With vdW-DF2, we obtain for the point defect v_{V}× (site 1 of 2) in V2CGe in R3m (28-atom simulation cell, with respect to the elemental phases) (remark: doubtful: it includes the strain energy of another functional's geometry) a formation energy of 1.40 eV.
Calculations on Cd2SnGeAs4 (100) in I-42m (t_film = 5.9 Å) with r²SCAN+D3(BJ)-ATM yield an electron affinity of 4.73 eV.
Calculations on CuBiO3 in Pnma with DFT-PBEsol (remark: without LO-TO splitting) yield a highest zone-center phonon frequency of 595 cm-1.
Calculations on rock-salt YS with BLYP yield a density of states within about 0.4 eV of the Fermi level of 0.481 states/eV per atom.
Calculations on the point defect v_{O}× (next to 1 Nb) in VNbW2O10 in P4mm (28-atom simulation cell) with DFT-r2SCAN (remark: doubtful: the moment doesn't fit the electron count, so bands are partly filled on this k-mesh) yield a net spin moment of the cell of 1.87 μB and a largest spin moment on one atom of 0.973 μB.
With PET-MAD-S 1.6 (machine-learned potential), we obtain for RbTlIn2I3Cl in Pm (remark: doubtful: the cell and its end members may not have kept one structure) an energy of mixing from RbTlIn2I4 and RbTlIn2Cl4 in the P2/m structure of 12.72 meV/atom.
With DFT-PBEsol, we obtain for FeCoPt2 in I4/mmm a lattice constant a of 3.773 Å, a lattice constant c of 7.420 Å, a density of 15.87 g/cm³, a mean distance to the nearest neighbour of 2.646 Å and a shortest distance between two atoms of 2.646 Å.
With DFT-r2SCAN, we obtain for Bi substituting for Si in Ti5Ge2Si in Fmmm (1 in 4) a density of states within about 0.4 eV of the Fermi level of 0.999 states/eV per atom.
Calculations on Cs2PbSbH in P21/m with r²SCAN+rVV10 yield a volume of 38.8 Å³/atom.
Calculations on the point defect P_{Ge} (site 4 of 7) in SnGe5 in Pmm2 (1-in-20 replacement) with DFT (LDA) (remark: doubtful: it includes the strain energy of another functional's geometry) yield a substitution energy of 0.45 eV.
With DFT-r2SCAN, we obtain for a (100) film of Ba2As (ca. 10 Å thick, outermost barium exchanged for calcium) a work function of 1.97 eV.
With TM, we obtain for the point defect V_{In}× (site 7 of 7) in In7P2Sb5 in Cm (42-atom simulation cell) (remark: doubtful) a net spin moment of the cell of 1 μB.
With r²SCAN+rVV10, we obtain for the point defect V_{Te}× (site 7 of 7) in Mo4STe7 in P1 (24-atom simulation cell) a mean outward shift of the defect site's first shell of neighbours of -0.090 Å and a largest shift of a host atom of 0.115 Å.
With DFT (LDA), we obtain for Sc4RhCo2Zn in R-3m (remark: doubtful: it includes the strain energy of another functional's geometry) a formation energy of -0.50 eV/atom.
With r²SCAN+SOC, we obtain for Sc2NbZn in P4/mmm a density of states within about 0.2 eV of the Fermi level of 0.824 states/eV per atom and a mean Fermi velocity of 3.106 10⁵ m/s.
Calculations on KB2PO6 in P-1 with DFT-HSE06 yield a calculated band gap of 6.92 eV.
With B3PW91, we obtain for a neutral P vacancy (next to 4 Ga) in Ga3AlP3Sb in R3m (32-atom cell) (remark: doubtful) a net spin moment of the cell of 0.500 μB and a largest spin moment on one atom of 0.128 μB.
With DFT-r2SCAN, we obtain for a (010) film of Tl4InI5 (about 10 Å thick) an ionization energy of 5.05 eV.
Calculations on InGaNAs (110) in Pmc21 (t_film = 16.4 Å) with DFT-PBEsol yield an electron affinity of 4.77 eV.
With DFT (LDA), we obtain for AgF (10-10) in P63/mmc (t_film = 7.9 Å) (remark: doubtful: it includes the strain energy of another functional's geometry) a surface energy of 0.49 J/m2.
Calculations on the point defect I_{Te} (next to 3 Ge and 3 Sc) in a sheet of ScGeTe3 (1-in-12 replacement) with DFT-HSE06 yield a work function of 5.55 eV.
With SevenNet-0 (machine-learned potential), we obtain for Hf9Zr13Ta2N24 in P31m (intermediate pair) an interaction energy of the pair (negative for attraction) of -0.064 eV.
Calculations on BaSr2V3O9 in P-3m1 with SCAN+rVV10 (remark: doubtful: it includes the strain energy of another functional's geometry) yield a formation energy of -3.12 eV/atom.
With DFT-HSE06, we obtain for the point defect Ge_{i}× in Ca2Pt3AlGe4 in P-4m2 (30-atom simulation cell, with respect to the elemental phases) (remark: doubtful: it includes the strain energy of another functional's geometry) a formation energy of 2.67 eV.
Calculations on Sc2Zn3Si in Fmmm with DFT-r2SCAN yield a lattice constant a of 6.511 Å, a lattice constant b of 8.449 Å, a lattice constant c of 14.61 Å, a density of 5.192 g/cm³, a mean distance to the nearest neighbour of 2.593 Å and a mean distance from Si to its 3 nearest neighbours of 2.428 Å.
With DFT-PBEsol, we obtain for Ca2ZrSnS6 in P21/c (remark: without LO-TO splitting) a highest zone-center phonon frequency of 364 cm-1.
With DFT-HSE06, we obtain for BaO3 (010) in Aea2 (t_film = 14.3 Å) an electron affinity of 0.98 eV.
Calculations on Rh2AgZn3 (010) in Cmmm (t_film = 19.0 Å) with DFT-PBEsol yield a calculated band gap of 0.00 eV.
With HISS, we obtain for IrZn2Ge (0001) in P63/mmc (t_film = 12.3 Å) a calculated band gap of 0.00 eV.
Calculations on ScAgGe (11-20) in P-6m2 (t_film = 8.6 Å) with r²SCAN+SOC yield a work function of 4.15 eV.
With DFT-HSE06, we obtain for a (100) film of Pd8CuIn2 (about 13 Å thick (on the ordered crystal's own axes), with Ga for the outermost In) (remark: doubtful: this k-mesh is coarse for a metal) a work function of 4.69 eV.
Calculations on the (101) surface of Ti4Ru5Sn in P4/mmm (9.0 Å film) with DFT (LDA) yield a work function of 4.01 eV.